Simulation summary

- TaNbN2 (tantalum niobium nitride) (space group Pm), ordered Pm structure with 33% unlike-atom pairs: SevenNet-0 (machine-learned potential) ΔE relative to the Pmm2 ordered structure (25% unlike pairs) -0.980 meV/atom
- Bi1 C2 La6 Sb1 (space group Fm-3m): AM05 formation enthalpy -0.53 eV/atom